{"formula": "elementary step HCOOH* → CHOH* + O* on Br-covered Mo(110) with 5.3 preadsorbed Br atoms per nm²", "case": "slab cell with a surface area of 1.12 nm²", "xc": "harmonic transition-state theory on optB88-vdW//rev-vdW-DF2", "remark": "the same calculation in rev-vdW-DF2 missed its lab check on clean surfaces' barriers; the layer rearranges into a higher form than its reference, and a lower one may exist; an adsorbed state may be short-lived; the barrier may be too high, as the path starts above the reactants' lowest state", "log10(k_rev/s⁻¹) at 300 °C, per site at unit coverages": 1.7}
{"formula": "splitting of adsorbed SiH3N(CH3)2 into adsorbed SiH2N(CH3)2 and one hydrogen adatom on the silicon-terminated (10-11) plane of hexagonal MoSi2", "xc": "harmonic transition-state theory on rev-vdW-DF2", "remark": "this method missed its lab check on barriers; the surface itself rearranges", "log10(k_rev/s⁻¹) at 300 °C, per site at unit coverages": -3.3}
{"formula": "reaction Ru(tmm)(CO)3* → Ru(CH2C(CH)CH2)(CO)3* + H* on Ru(0001)", "case": "tmm: trimethylenemethane", "xc": "harmonic transition-state theory on optB88-vdW//rev-vdW-DF2", "remark": "the same calculation in rev-vdW-DF2 missed its lab check on barriers; a ligand is bound by another atom than usual", "log10(k_rev/s⁻¹) at 300 °C, per site at unit coverages": 2.1}
{"formula": "the reaction SiH3I* → SiH3* + I* on Si-terminated C54-TiSi2(111) precovered with 15.4 Si per nm²", "case": "1.36 nm² cell", "xc": "harmonic transition-state theory on r²SCAN+rVV10//rev-vdW-DF2", "remark": "the same calculation in rev-vdW-DF2 missed its lab check on clean surfaces' barriers; the surface itself rearranges; the layer rearranges into a lower form than its reference; the layer is metastable", "log10(k_rev/s⁻¹) at 300 °C, per site at unit coverages": -5.2}